Relaxed structures from a DFT study of the gas-phase insertion Ru(CH3)Cp(CO)2 + SiF2 → Ru(SiF2CH3)Cp(CO)2

They can include metastable forms and fragments. Learned potentials proposed many of the starting structures.

A free molecule (8 C, 2 F, 8 H, 2 O, 1 Ru and 1 Si atoms, singlet), relaxed in ωB97X-D3(BJ):
22
pbc="F F F"
Ru 0.234 0.566 0.229
C 0.791 -1.48 -2.717
H 0.573 -0.64 -3.396
H 1.878 -1.508 -2.544
H 0.497 -2.416 -3.219
Si -0.128 -1.29 -1.116
F -1.7 -1.403 -1.484
F 0.152 -2.642 -0.273
C 0.177 1.198 2.407
H 1.02 1.657 2.923
C -0.856 1.882 1.721
H -0.949 2.962 1.613
C -1.758 0.901 1.18
H -2.665 1.102 0.613
C -1.289 -0.389 1.569
H -1.769 -1.34 1.343
C -0.076 -0.214 2.298
H 0.525 -1.012 2.733
C 2.056 0.252 -0.046
O 3.175 0.05 -0.193
C 0.105 1.571 -1.342
O 0.005 2.195 -2.299

An intermediate (8 C, 2 F, 8 H, 2 O, 1 Ru and 1 Si atoms, singlet), relaxed in ωB97X-V:
22
pbc="F F F"
Ru 0.619 0.466 -0.474
C 0.13 -0.939 -2.558
H 0.536 0.121 -2.565
H 0.879 -1.507 -3.13
H -0.82 -0.876 -3.107
C -1.459 -0.464 2.062
H -1.998 -1.347 2.41
C -0.165 -0.133 2.333
H 0.522 -0.685 2.981
C 0.224 1.06 1.542
H 0.935 1.783 1.96
C -1.011 1.481 0.877
H -1.191 2.438 0.38
C -1.963 0.495 1.09
H -2.963 0.474 0.647
C 1.297 2.272 -1.003
O 1.774 3.245 -1.355
C 2.262 -0.273 -0.132
O 3.283 -0.705 0.17
F -1.589 -2.224 -0.635
Si -0.092 -1.676 -0.815
F 0.791 -3.007 -0.678
